Computed values

ordinary Zr–O bond in the vicinity of the interface of amorphous ZrO2 on amorphous Al2O3, 1.3 Å into the amorphous ZrO2 from interface 1, total charge 0, reaction: Zr-O + H2 → Zr-H + H-O | HISS (remark: one path at one site in one model; an end point may not be fully relaxed; more than one step, with one saddle converged; not checked against measurements) | relative energy of the transition state (zero: separated neutral site and H2 gas molecule): 1.65 eV
interstitial V in amorphous Ta36Si14N50, geometry-optimized from the largest cavities, site average | RPBE on r2SCAN geometries (remark: the same calculation in r2SCAN missed its lab check; a learned potential made the glass; the glass settled further at some sites; other atoms move most in some hops; an estimate, as the glass settled further at some sites; single hops understate the barrier to diffusion) | E_sol at the TS of the minimum-barrier hop (vs. bulk V): 0.96 eV
P21/c monoclinic phase of Hf0.5Zr0.5O2 with Sc dopants at 12.5% of cation sites and charge-neutralizing O vacancies at 3.12% of sites, Hf14Zr14Sc4O62 SQS supercell, one configuration, matched to the polar phase's (001) plane at +2% biaxial strain, own lowest-energy orientation | LDA (remark: not checked against measurements) | ΔE relative to the polar Pca2_1 film: -66.3 meV per formula unit
Nb diffusion along the Σ7 (21-30)[0001] symmetric tilt grain boundary in hcp Ru | RPBE (remark: the same calculation in r2SCAN missed its lab check; may depend on the cell's width) | activation enthalpy of diffusion in the [0001] direction, including any defect formation enthalpy: 3.13 eV | activation energy in the easiest direction minus the bulk value: -1.59 eV | activation energy in the easiest direction minus the bulk value, plus the segregation energy: -2.64 eV
polar Pca2₁ HfO2 containing Nd on 6.25% of cation sites together with compensating O-site vacancies on 1.56% of O sites, (111) film, in-plane biaxial strain +2%, a single quasi-random Hf30Nd2O63 configuration, best (lowest) unconstrained path found for reversing P in 32 f.u. | HSE06 on r2SCAN+rVV10 geometries (remark: 4f levels left out) | calculated band-gap energy (at the transition state): 5.10 eV
cubic Au (gold) (space group Fm-3m), Cl hopping between interstitial positions, P_HCl = P_H2 = 1 bar, hypothetical dilute solution with compound formation suppressed | PBEsol + harmonic transition-state theory on rescaled r2SCAN geometries and vibrations (remark: not checked against measurements; the small cell strains the interstitial, raising its energy; the small cell strains the saddle, raising its energy; the barrier differs much at the rougher settings that chose the path) | log10 permeability in atoms/(m·s) at 100 °C: -46.2 | log10 permeability in atoms/(m·s) at 400 °C: -17.5 | log10 permeability in atoms/(m·s) at 800 °C: -4.2
initial complex of SnH2Cl2 with BH3 on the gas-phase ligand-exchange pathway to SnH3Cl + BH2Cl, singlet state | ωB97X-D3(BJ) | d(B–Cl) for the bond formed by the reaction: 3.75 Å | bond order (Mayer) of the B–Cl bond formed on going from reactants to products: 0.00
amorphous In-Zn oxide (In:Zn = 2:1), O atom (bonded to 3 In and 1 Zn; 3.70 Å from the defect) at interstitial H (charge +1; as a hydroxyl; nearest metals Zn at 2.5 Å, In at 2.6 Å, In at 2.6 Å, Zn at 2.7 Å and In at 2.8 Å) | r2SCAN (remark: not checked against measurements; a learned potential made the glass; without the cell's charged background, about 0.2 eV higher per unit of positive charge; with the core hole its sign may differ) | initial-state O 1s core-level binding energy shift relative to the O average in the defect-free film: -0.03 eV | O 1s binding energy shift without final-state effects, relative to the same atom in the absence of the defect: -0.01 eV
Si3N4/GaN system (polar GaN orientations), N vacancy (charge +1; 6.0 Å into the GaN from the interface at the N face (000-1) of GaN; nearest its centre are Ga at 1.9 Å, Ga at 2.0 Å and Ga at 2.0 Å) in a stack | PBEsol on HSE06 geometries (remark: atoms' shifts narrowly missed their lab check; one small model of the interface) | defect-induced initial-state Ga 2p core-level shift for one atom 1.9 Å from the defect center: 0.95 eV | defect-induced Ga 2p BE shift without final-state effects (mean of 3 atoms 2.0 Å from the defect center): 0.97 eV | defect-induced N 1s core-level binding energy shift (initial-state approximation, mean of 3 atoms at 3.1 Å from the defect centre, lower-valued of 2 groups there): 0.48 eV | defect-induced N 1s core-level binding energy shift (initial-state approximation, mean of 3 atoms at 3.1 Å from the defect centre, higher-valued of 2 groups there): 0.54 eV | defect-induced initial-state Ga 2p core-level shift for one atom 3.2 Å from the defect center: 0.37 eV | defect-induced N 1s BE shift without final-state effects (mean of 6 atoms 3.2 Å from the defect center): 0.48 eV
hexagonal TaN (tantalum(III) nitride) (space group P-62m), Zn in solid solution, chemical potentials bounded by the elemental phases or spontaneous vacancy formation, competing compounds not considered | optB86b-vdW on r2SCAN geometries (remark: not checked against measurements; may not be converged with the cell's size; this route is in doubt) | activation energy for interstitial diffusion at equilibrium under Ta-rich conditions, referenced to the most stable site: 7.17 eV | activation energy for interstitial diffusion at equilibrium under N-rich conditions, referenced to the most stable site: 9.85 eV
hexagonal AlTi2C (space group P6_3/mmc), Cl hopping between interstitial positions | r2SCAN+rVV10 on rescaled r2SCAN geometries (remark: not checked against measurements; a lower path may have been missed) | activation energy for migration in the (001) plane neglecting zero-point energy: 1.13 eV | activation energy for migration in the (001) plane including r2SCAN zero-point energy: 1.11 eV
bare (-111) surface of monoclinic HfO2, O atom (bonded to H and O; donating an H bond to O) of intact adsorbed H2O2, surface coverage 0.76 nm⁻² | r2SCAN ΔSCF on r2SCAN+rVV10 geometries (remark: its lab check passed, but had no case like this; at best metastable, as a reacted form is lower; less sure, as electrons probably drifted into a level that the hole pulls down) | O 1s binding energy (referenced to the vacuum level of the adsorbate-free surface, calibrated to one measured line): 538.14 eV | E_B(O 1s) − E_B(substrate O 1s): 2.66 eV | O 1s XPS shift due to final-state effects, measured from the substrate's own peak: 1.18 eV